DFT-r2SCAN gives K2IrVO6 (space group Fm-3m, cubic) a compression modulus of 191 GPa.
DFT-HSE06 predicts that Sc2Si4O11 (space group C222_1, orthorhombic) has a calculated Eg^dir of 6.80 eV.
Boltzmann equation in PET-MAD, on a structure that the potential relaxed and DFT didn't gives BeSi2O5 (space group Aem2, orthorhombic) (temperature: 300) a fractional contribution of the wave-like channel to κph at T = 300 K from the BTE using a machine-learning potential (MLP) of 4.75 %, a four-phonon scattering fraction for heat-carrying phonons at 300 K (BTE, MLIP) of 23.6 %, a cutoff MFP giving half of the total lattice thermal conductivity at 300 K by the BTE with a machine-learned force field of 35.4 nm, an a-axis lattice thermal conductivity at 300 K (BTE, machine-learned potential) of 7.76 W/m·K, a phononic thermal conductivity κph parallel to the crystallographic b axis at 300 K from the BTE with a machine learning potential (MLP) of 11.25 W/m·K and a κL,c(300 K) from MLIP + phonon BTE of 11.98 W/m·K.
DFT-r2SCAN predicts that Pd6Te (space group R-3m, rhombohedral) has a width of the photon-energy range with indefinite permittivity of 0.00 eV, a chroma in the L*a*b* color space of 4, a lightness in CIE L*a*b* colour space of 81, a CIELAB a* of 2, a CIELAB b* of 4 and a lowest plasma energy Ep over electric-field directions of 3.97 eV.
r2SCANh, of the electrons alone, at long wavelengths gives Zn4TiMo6N12 (space group P312, trigonal) a refr. index of 3.683 and a Δn of 0.716.
DFT-r2SCAN gives V2AlC MAX phase (space group P63/mmc) an atomic volume of 11.8 Å^3/atom.
r2SCAN, for the best-conducting or the mean polarisation gives Hf2Ni2Sn (space group P42/mnm) (remark: above a zero of ε1 at 0.40 eV that is too damped to count) a lowest plasmon energy for the electric field along the most conductive direction or averaged over directions of 16.73 eV.
time-dependent r2SCAN gives MoRe3B4 (space group P3m1) an energy loss at the strongest EEL peak by time-dependent density functional theory of 27.0 eV.